First-principles data

r2SCAN predicts that an In atom (neighbours O at 2.09, 2.15, 2.16, 2.21, 2.24 and 2.42 Å; nearest metal Ga at 3.06 Å; 4.04 Å from the defect) at an O vacancy holding one H (charge 0; as H on metal; the missing O was bonded to 1 In and 2 Zn; nearest metals Zn at 1.3 Å, Zn at 2.1 Å, In at 2.1 Å, Ga at 3.1 Å and Zn at 3.7 Å) in a-InGaZnO₄ (low density, 5.53 g/cc) (remark: not checked against measurements; a learned potential made the glass; it may ionize in a larger cell; this method's Ga and In couplings were 30 to 70% too small in two measured radicals; the isotropic part lacks core polarization; this form is never the stable one in HSE06) has an A_iso(¹¹⁵In) of 203 MHz, a ¹¹⁵In A-tensor principal value (smallest by absolute value) of 200 MHz, an A_mid(¹¹⁵In) (hyperfine principal value of intermediate magnitude) of 200 MHz and a principal ¹¹⁵In hyperfine coupling constant of greatest magnitude of 208 MHz.